Calculated properties

* NaBeAs (P4/nmm): DFT-r2SCAN calculated band gap 1.8 eV
* AgCuGa2Se4 (I-4), at 6 GPa: PET-OMAD-S (machine-learned potential) (remark: without LO-TO splitting) top optical phonon 277 cm-1
* ordered Cd₀.₇₅Hg₀.₂₅Se₀.₂₅S₀.₅Te₀.₂₅ (No. 8): Stillinger-Weber (force field) transverse speed of sound in a polycrystal 2.156 km/s, elastic Debye temperature 236.4 K
* Ti2Se (P63/mmc), on the lattice of Hf2Se: DFT-PBEsol lowest optical phonon at the zone centre (negative if imaginary) 77.97 cm⁻¹
* Sc₄CS₃ (No. 65): DFT-r2SCAN density of states within about 0.2 eV of the Fermi level 0.311 states/eV per atom
* Rb₂K₃AgO₂Te (No. 25), (100) biaxial strain, ε = +2%: DFT-r2SCAN longest distance from K to its first shell of neighbours 2.834 Å, strain normal to the (100) plane -1.132 %
* TiIrAgAl₆ (No. 99): HISS density of states within about 0.2 eV of the Fermi level 0.298 states/eV per atom
* RbSc₂F₇ (No. 65): DFT-r2SCAN volume 14 Å³/atom